Formula; Space group; Case; Theory; Remark; Result
In₂O₃ in the amorphous state; -; In atom (bonded to 5 O at 2.05 to 2.37 Å), pristine structure from quench run 4; HSE06 on r2SCAN geometries; "such values missed their lab check, which had only other elements; a learned potential made the glass"; quadrupole coupling C_Q of ¹¹⁵In -341 MHz
C; Fd-3m; ordered alloy with Sn on 1 of 16 C sites, neutral C15Sn cell of symmetry F-43m, in tension along [111], other stresses relaxed; r2SCAN; -; "volume change (at 6.2% tensile strain) 3.0 %; volume change (at 7.5% tensile strain) 3.4 %"
Pb3 Zr5; P6₃/mcm; r2SCAN-relaxed structure; PBEsol; -; mean Fermi velocity 3.18 ×10⁵ m/s
unimolecular decomposition of SnH(OH)₃(g) to Sn(OH)₃(g) and H(g); -; -; PBE0-D3(BJ)//ωB97X-D3(BJ); not checked against measurements; bond dissociation energy at 0 K 2.89 eV
the reaction NH3* + O* → NH2* + OH* on W(110); -; -; harmonic transition-state theory on rev-vdW-DF2; this method missed its lab check on barriers; log10 of the backward rate constant in s⁻¹ (300 °C, per site at unit coverages) 8.5
gas-phase reaction Co(CO)4 → Co(CO)3 + CO; -; -; r2SCAN-D4//PBE0-D3(BJ); this method missed its lab check; bond dissociation enthalpy at 298 K 154.0 kJ/mol
the gas-phase dissociative electron attachment e⁻ + B(CF3) → B⁻ + CF3; -; -; r2SCAN-D4//ωB97X-D3(BJ); not checked against measurements; thermochemical threshold energy at 0 K 2.47 eV
O(2×2)/Ru(0001) surface with hcp-site O at 1/4 ML coverage; -; "surface Ru atom (bonded to 9 Ru, and to I of the adsorbate; 1.2 Å below the adsorbate-free surface's top heavy atom) beside intact adsorbed SiH2I2, θ = 0.99 nm⁻²"; PBEsol ΔSCF on r2SCAN+rVV10 geometries; "its lab check passed, but had no case like this; at best metastable, as a reacted form is lower"; "core-level Ru 3d5/2 binding energy (from the Fermi level, calibrated to one measured line) 279.64 eV; core-level Ru 3d5/2 binding-energy shift (relative to the substrate's own line) -0.35 eV"